Simulation summary

Crystal & Symmetry & measured & Theory & Remark & Heat of formation [eV/atom] \\
\hline
L21 InCu$_{2}$Ti & - & - & LDA & - & -0.18 \\
zinc blende ZnSe & F-43m & formation enthalpy = -163 kJ/mol (298 K) & PET-OMat-S (machine-learned potential) & - & -0.71 \\
NaInF2 & R-3m & - & SevenNet-l3i5 (machine-learned potential) & - & -2.16 \\
CdSe & Fm-3m & CdSe (P63mc): formation enthalpy = -144.8 kJ/mol & PBE & - & -0.48 \\
cubic antiperovskite Ca$_{3}$NSb & - & - & MS2 & doubtful: it includes the strain energy of another functional's geometry & -1.12 \\
Ir$_{3}$Nb & Pm-3m & - & PBE & - & -0.61 \\
K3OI & Pm-3m & - & r2SCAN & doubtful: it includes the strain energy of another functional's geometry & -1.47 \\
VWSi$_{4}$ & P4/mmm & - & PBE & - & -0.38 \\
CdZn$_{3}$O$_{4}$ & Pm-3m & - & LDA & - & -1.55 \\
Ti$_{3}$HfN$_{4}$ & P4/mmm & - & r2SCAN & - & -1.91 \\
NiAs-type MgSe & P63/mmc & MgSe (rocksalt, Fm-3m): formation enthalpy = -272.3 kJ/mol, or -1.411 eV/atom (298 K) & PBE & - & -1.24 \\
Ba$_{2}$NBr & R-3m & - & r2SCAN & - & -1.52 \\
Ir$_{3}$Cu & Pm-3m & - & PET-OMAD-S (machine-learned potential) & - & 0.20 \\
Al$_{3}$InP$_{4}$ & P-4m2 & - & rSCAN & doubtful: it includes the strain energy of another functional's geometry & -0.66 \\
AgNi$_{2}$Ge & Fm-3m & - & PET-OMat-S (machine-learned potential) & - & 0.01 \\
AlCu$_{2}$Pt & Fm-3m & - & r2SCAN & - & -0.38 \\
Ga$_{4}$P$_{3}$As & P-4m2 & - & LDA & doubtful: it includes the strain energy of another functional's geometry & -0.38 \\
Mo$_{2}$NbTa & P2/m & - & PBEsol & - & -0.09 \\
Zn$_{2}$CaSb$_{2}$ & P-3m1 & - & r2SCAN & - & -0.56 \\
Al$_{2}$GaScN$_{4}$ & P4mm & - & PBEsol & - & -1.21 \\
InGa$_{2}$PBi$_{2}$ & I-4m2 & - & PET-OMat-S (machine-learned potential) & - & 0.01 \\
rhombohedral GeTe & - & formation enthalpy = -7.8 kcal/mol, or -0.169 eV/atom (298 K) & AM05 & - & -0.09 \\
K$_{4}$ClF$_{3}$ & Pm-3m & - & LDA & - & -2.62 \\
TiAlN2 & P4/mmm & - & PET-OMAD-S (machine-learned potential) & - & -1.52 \\
cubic TiC & - & formation enthalpy = -44.1 kcal/mol (298 K, composition TiC0.996, corrected with newer TiO2 formation heat, combustion calorimetry) & PET-OMat-S (machine-learned potential) & - & -0.87 \\
W2CoB2 & Immm & - & PBE & doubtful: it includes the strain energy of another functional's geometry & -0.44 \\
VWC$_{2}$ & Pmm2 & - & revPBE & doubtful: it includes the strain energy of another functional's geometry & -0.12 \\
Na2Au & I4/mcm & - & SevenNet-0 (machine-learned potential) & - & -0.29 \\
AgCu2Al & P-3m1 & - & RPBE & - & -0.02 \\
PbCa$_{3}$Se$_{4}$ & Pm-3m & - & PBEsol & - & -1.66 \\
Sc$_{3}$YB$_{8}$ & P6/mmm & - & PBEsol & - & -0.80 \\
ZnCd$_{2}$Te$_{3}$ & I-4m2 & - & PBEsol & - & -0.37 \\